Calculated properties

Formula, Symmetry, Functional, Result
B₅P₃As₂, C2, PET-MAD-S 1.6 (machine-learned potential), Debye temperature from elastic wave velocities 844.0 K
AlTaTi₂, P4/mmm, r²SCAN, cell volume per atom 17 Å^3/atom